{"compound": "MoCo₉ intermetallic", "space_group": "P-6m2, #187", "system": "+0.8% (0001) biaxial strain", "method": "EAM (force field)", "strain energy [meV atom⁻¹]": 1.402, "⟨σ_∥⟩ (tension positive) [GPa]": 2.344}
{"compound": "GaB2As3", "space_group": "Imm2", "system": "+1% biaxial strain in the (001) plane", "method": "PET-OMat-S (machine-learned potential)", "strain energy [meV atom⁻¹]": 2.017, "⟨σ_∥⟩ (tension positive) [GPa]": 1.869}
{"compound": "molybdenum phosphide (MoP)", "space_group": "P6₃/mmc, #194", "system": "+1.5% (10-10) biaxial strain", "method": "PET-MAD-S 1.6 (machine-learned potential)", "strain energy [meV atom⁻¹]": 9.129, "⟨σ_∥⟩ (tension positive) [GPa]": 6.722}
{"compound": "Na₃Cl₂Br", "space_group": "P-6m2, #187", "system": "+3% (0001) biaxial strain", "method": "PW91", "strain energy [meV atom⁻¹]": 6.655, "⟨σ_∥⟩ (tension positive) [GPa]": 1.407}
{"compound": "GdFeO3-type SRO", "system": "shear strain of +4.5% between the [010] and [001] directions", "method": "MACE-MPA-0 (machine-learned potential)", "strain energy [meV atom⁻¹]": 4.487, "shear component of the stress tensor [GPa]": 2.552}
{"compound": "Hf2ZrSe6", "space_group": "P-3m1", "system": "-1.2% biaxial strain in the (0001) plane", "method": "PBE+D3(BJ)", "strain energy [meV atom⁻¹]": 3.350, "⟨σ_∥⟩ (tension positive) [GPa]": -1.744}
{"compound": "K5AuAs2", "space_group": "P63/mmc", "system": "+1.6% biaxial strain in the (10-10) plane, other dimensions held", "method": "PBEsol", "strain energy [meV atom⁻¹]": 2.255, "⟨σ_∥⟩ (tension positive) [GPa]": 0.685}
{"compound": "hafnium germanate (HfGeO₄)", "space_group": "Pmn2₁, #31", "system": "+1.6% (001) biaxial strain", "method": "PET-MAD-S 1.6 (machine-learned potential)", "strain energy [meV atom⁻¹]": 2.563, "⟨σ_∥⟩ (tension positive) [GPa]": 1.504}
{"compound": "Nb₃NiZn intermetallic", "space_group": "I4mm, #107", "system": "uniaxial strain ε = -0.8% along [100]", "method": "PET-OMAD-S (machine-learned potential)", "strain energy [meV atom⁻¹]": 0.164, "σ (uniaxial, tension positive) [GPa]": -0.486}
{"compound": "WMoS₂Se₂", "space_group": "P3m1, #156", "system": "-1.5% (0001) biaxial strain", "method": "PET-MAD-S 1.6+D3(BJ) (machine-learned potential)", "strain energy [meV atom⁻¹]": 6.997, "⟨σ_∥⟩ (tension positive) [GPa]": -3.993}
{"compound": "Au4In7Sb", "space_group": "Amm2", "system": "+3% uniaxial strain along [010], other dimensions held", "method": "PET-OMAD-S (machine-learned potential)", "strain energy [meV atom⁻¹]": 5.333, "σ (uniaxial, tension positive) [GPa]": 2.282}
{"compound": "trigonal selenium", "space_group": "P3₂21, #154", "system": "uniaxial strain ε = -1% along [0001]", "method": "r2SCAN+rVV10", "remark": "doubtful: it relaxed to a cell whose proportions differ from the given one's by over 8%", "strain energy [meV atom⁻¹]": 0.446, "σ (uniaxial, tension positive) [GPa]": -0.608}
{"compound": "Nb₃MoRu₅Co₃ intermetallic", "space_group": "Pmm2, #25", "system": "uniaxial strain ε = +2% along [001]", "method": "MACE-MPA-0 (machine-learned potential)", "strain energy [meV atom⁻¹]": 2.696, "σ (uniaxial, tension positive) [GPa]": 3.112}
{"compound": "rubidium lanthanum gold oxide (RbLaAu₄O₈)", "space_group": "I-4, #82", "system": "-1.2% (001) biaxial strain", "method": "PBEsol", "strain energy [meV atom⁻¹]": 2.132, "⟨σ_∥⟩ (tension positive) [GPa]": -1.732}
{"compound": "Mn2CoAgSb2", "space_group": "R3m", "system": "-3% uniaxial strain along [11-20], other dimensions held", "method": "MACE-MPA-0 (machine-learned potential)", "strain energy [meV atom⁻¹]": 6.813, "σ (uniaxial, tension positive) [GPa]": -3.866}
{"compound": "Co2P", "space_group": "Fm-3m", "system": "+1.5% biaxial strain in the (001) plane", "method": "PET-OMat-S (machine-learned potential)", "strain energy [meV atom⁻¹]": 7.772, "⟨σ_∥⟩ (tension positive) [GPa]": 7.113}
{"compound": "rock-salt lead selenide", "space_group": "Fm-3m, #225", "system": "+0.5% (111) biaxial strain", "method": "MACE-MPA-0 (machine-learned potential)", "strain energy [meV atom⁻¹]": 0.281, "⟨σ_∥⟩ (tension positive) [GPa]": 0.297}
{"compound": "scandium tantalum boride (ScTaB₄)", "space_group": "Pmmm, #47", "system": "-1% (001) biaxial strain", "method": "PET-OMAD-S (machine-learned potential)", "strain energy [meV atom⁻¹]": 3.209, "⟨σ_∥⟩ (tension positive) [GPa]": -5.738}
{"compound": "Sc₄Te₂Se", "space_group": "R-3m, #166", "system": "(0001) plane strained biaxially by -3%, remaining dimensions unchanged", "method": "PET-OMAD-S (machine-learned potential)", "strain energy [meV atom⁻¹]": 21.13, "⟨σ_∥⟩ (tension positive) [GPa]": -5.105}
{"compound": "cubic barium stannate", "space_group": "Pm-3m, #221", "system": "uniaxial strain ε = +1% along [111]", "method": "CHGNet 0.3.0 (machine-learned potential)", "strain energy [meV atom⁻¹]": 0.587, "σ (uniaxial, tension positive) [GPa]": 1.274}
{"compound": "InGa2N3", "space_group": "Cm", "system": "-2% uniaxial strain along [010]", "method": "PET-MAD-S 1.6 (machine-learned potential)", "strain energy [meV atom⁻¹]": 3.682, "σ (uniaxial, tension positive) [GPa]": -4.770}
{"compound": "MnAlO3", "space_group": "P-1", "system": "+2.4% biaxial strain in the (001) plane, other dimensions held", "method": "MACE-MPA-0 (machine-learned potential)", "strain energy [meV atom⁻¹]": 15.24, "⟨σ_∥⟩ (tension positive) [GPa]": 9.786}
{"compound": "ilmenite-type magnesium metastannate", "system": "-0.5% (0001) biaxial strain", "method": "SevenNet-0+D3(BJ) (machine-learned potential)", "strain energy [meV atom⁻¹]": 0.548, "⟨σ_∥⟩ (tension positive) [GPa]": -1.542}
{"compound": "barium strontium zirconium oxide (BaSrZr₂O₆)", "space_group": "P4/mmm, #123", "system": "+1.2% (001) biaxial strain", "method": "PBEsol", "strain energy [meV atom⁻¹]": 4.360, "⟨σ_∥⟩ (tension positive) [GPa]": 4.225}
{"compound": "GeSiO₄", "space_group": "P2₁2₁2, #18", "system": "(100) plane strained biaxially by +2.4%, remaining dimensions unchanged", "method": "rigid-ion Morse (force field)", "strain energy [meV atom⁻¹]": 20.21, "⟨σ_∥⟩ (tension positive) [GPa]": 14.22}
{"compound": "hafnium platinum silicide (HfPtSi)", "space_group": "F-43m, #216", "system": "+1% (110) biaxial strain", "method": "MS2", "strain energy [meV atom⁻¹]": 3.182, "⟨σ_∥⟩ (tension positive) [GPa]": 2.826}
{"compound": "defect chalcopyrite CdGa2Se4", "space_group": "I-4", "system": "+4.5% biaxial strain in the (001) plane", "method": "PET-OMAD-S (machine-learned potential)", "strain energy [meV atom⁻¹]": 11.80, "⟨σ_∥⟩ (tension positive) [GPa]": 1.563}
{"compound": "Mo₄Cr₂CN₅", "space_group": "P3m1, #156", "system": "-2.4% (0001) biaxial strain", "method": "SevenNet-0 (machine-learned potential)", "strain energy [meV atom⁻¹]": 15.40, "⟨σ_∥⟩ (tension positive) [GPa]": -11.98}
{"compound": "MgZnSe2", "space_group": "P3m1", "system": "-1% uniaxial strain along [1-100]", "method": "PBE", "strain energy [meV atom⁻¹]": 0.457, "σ (uniaxial, tension positive) [GPa]": -0.547}
{"compound": "NiCu₅Al₂ intermetallic", "space_group": "R-3m, #166", "system": "-3% (11-20) biaxial strain", "method": "PBEsol", "remark": "doubtful", "strain energy [meV atom⁻¹]": 23.47}
{"compound": "BiTeCl", "system": "sheet, +0.8% uniaxial strain along a shortest lattice vector", "method": "SevenNet-0 (machine-learned potential)", "strain energy [meV atom⁻¹]": 0.189, "uniaxial stress (tension positive) [N/m]": 0.139}
{"compound": "indium gallium nitride (InGaN₂)", "space_group": "Cm, #8", "system": "uniaxial strain ε = +0.5% along [001]", "method": "SevenNet-l3i5 (machine-learned potential)", "strain energy [meV atom⁻¹]": 0.179, "σ (uniaxial, tension positive) [GPa]": 0.828}